Computed values

Formula & Case & Method & Remark & Result \\
\hline
SiMe3(NMe2) adsorbed on amorphous SiO2 with 4.1 Si-CH3 per nm² & molecularly adsorbed at 0.69 per nm² & r²SCAN+rVV10 & one small patch, and a learned potential made the glass & deformation energy of the surface 0.02 eV; deformation energy of the adsorbate 0.01 eV; interaction energy of the deformed adsorbate and surface -0.64 eV; nonlocal dispersion term of the adsorption energy -0.44 eV \\
F* on Si(100)-(2×1) (1 NH$_{2}$ + 1 H per dimer, all NH$_{2}$ on the same side of the row) & 0.85 adsorbates per nm² & r²SCAN+rVV10 & a bond of the surface opens & deformation energy of the surface 2.80 eV; interaction energy of the deformed adsorbate and surface -6.78 eV; nonlocal dispersion term of the adsorption energy -0.08 eV; zero-point energy change on adsorption 0.06 eV; highest harmonic wavenumber of the adsorbate 810 cm-1 \\
EtCOOH adsorbed on fluorinated monoclinic HfO2(-111), with 18.3 F per nm² & molecularly adsorbed at 0.76 per nm² & r²SCAN+rVV10 & the surface is metastable, as it has a lower form; a bond of the surface opens & deformation energy of the surface 0.85 eV; deformation energy of the adsorbate 0.21 eV; interaction energy of the deformed adsorbate and surface -2.62 eV; nonlocal dispersion term of the adsorption energy -0.36 eV \\
SnH$_{4}$ on the hydroxylated (0001) face of alpha-phase Al$_{2}$O$_{3}$ bearing 15.3 bridging OH nm⁻² & molecularly adsorbed at 0.73 per nm² & r²SCAN+rVV10 & - & deformation energy of the surface 0.01 eV; deformation energy of the adsorbate 0.02 eV; interaction energy of the deformed adsorbate and surface -0.42 eV; nonlocal dispersion term of the adsorption energy -0.19 eV; zero-point energy change on adsorption 0.04 eV; highest harmonic wavenumber of the adsorbate 1949 cm-1 \\
hydroxylated anatase TiO$_{2}$(001) (4.7 terminal OH per nm²) with adsorbed TaF$_{5}$ & molecularly adsorbed at 0.78 per nm² & r²SCAN+rVV10 & partly dissociated, with a bond stretched by over 18%; the real surface's reconstruction is left out; a bond of the surface opens & deformation energy of the surface 4.29 eV; deformation energy of the adsorbate 3.56 eV; interaction energy of the deformed adsorbate and surface -10.15 eV; nonlocal dispersion term of the adsorption energy -0.44 eV; zero-point energy change on adsorption 0.03 eV; highest harmonic wavenumber of the adsorbate 825 cm-1 \\
H2Se adsorbed on bare TiN(100) & coverage 0.86 per nm², intact & r²SCAN+rVV10 & the program warned about an electronic state & deformation energy of the surface 0.04 eV; deformation energy of the adsorbate 0.00 eV; interaction energy of the deformed adsorbate and surface -0.61 eV; nonlocal dispersion term of the adsorption energy -0.20 eV; zero-point energy change on adsorption 0.04 eV; highest harmonic wavenumber of the adsorbate 2352 cm-1 \\